{"compound": "anti-rutile dititanium nitride", "system": "W_Ti center, 1 in 16", "method": "DFT-PBEsol", "substitutional energy [eV]": 1.43}
{"compound": "Ba2HgO3", "space_group": "C2/c", "method": "DFT-r2SCAN", "electron effective mass m* [m_0]": 0.52}
{"compound": "monoclinic In6 S2 Se3", "space_group": "C2/m", "system": "S_i (q = 0) center, 33-atom cell", "method": "HSE12", "near-Fermi-level density of states (DOS, window half-width ≈ 0.4 eV) [states/eV per atom]": 0.200}
{"compound": "monoclinic As1 Ba2 N1 Zn1", "space_group": "P21/m", "system": "(0 1 0) face, 4.1 Å film", "method": "DFT-PBEsol", "VBM depth below vacuum [eV]": 2.36}
{"compound": "Zr2Ti3Al", "space_group": "P-62c", "system": "neutral Ti-on-Zr antisite, 36-atom cell, from the pure elements", "method": "DFT-PBEsol", "energy of formation [eV]": 0.13}
{"compound": "monoclinic Ca5 Co1 O6", "space_group": "C2/m", "system": "Ca_i (q = 0) center, 36-atom cell", "method": "GW (G0W0@r2SCAN)", "theoretical energy of the lowest unoccupied state relative to the highest occupied state [eV]": 2.199}
{"compound": "cubic Au1 Ir1 V6", "space_group": "Pm-3", "system": "v_Au (q = 0) center, 32-atom cell", "method": "DFT-r2SCAN", "near-Fermi-level density of states (DOS, window half-width ≈ 0.4 eV) [states/eV per atom]": 1.071}
{"compound": "tetragonal ordered Zr0.5Ti0.5N", "space_group": "I41/amd", "system": "Zr_Ti (q = 0) center, 32-atom cell", "method": "HSE03", "near-Fermi-level density of states (DOS, window half-width ≈ 0.4 eV) [states/eV per atom]": 0.355}
{"compound": "tetragonal Ru5 Sc1 Zr4", "space_group": "P4/mmm", "system": "(1 1 0) face, 4.6 Å film", "method": "PET-MAD-S 1.6 (machine-learned potential)", "surface energy γ [J/m2]": 2.24}
{"compound": "1T-silicon ditelluride", "method": "rev-vdW-DF2", "near-Fermi-level density of states (DOS, window half-width ≈ 0.4 eV) [states/eV per atom]": 0.507}
{"compound": "trigonal Ca1 O6 Ru2", "space_group": "P-31m", "method": "r2SCAN+D3(BJ)", "volume [Å3/atom]": 12.3}
{"compound": "rhombohedral Co1 Ir1 Ni2 Sc4", "space_group": "R-3m", "method": "DFT-PBEsol", "near-Fermi-level density of states (DOS, window half-width ≈ 0.2 eV) [states/eV per atom]": 0.609, "G_VRH [GPa]": 51.37, "polycrystalline Young's modulus (Hill) [GPa]": 136.9, "C11 [GPa]": 212.0, "C12 [GPa]": 104.1, "C13 [GPa]": 94.05}